Computed values

According to GW (G0W0@PBE), ReO3-type aluminum fluoride has a calculated smallest direct gap of 12.93 eV. Experiment gives AlF3 (R-3c) a band gap of 11.0 eV (approximate value).

According to PET-OMat-S (machine-learned potential), FeVO4 in Cmcm (+1.5% shear strain between [001] and [010]) (remark: not the ground state) has an energy relative to the unstrained cell of 0.479 meV/atom and a shear stress of 0.824 GPa.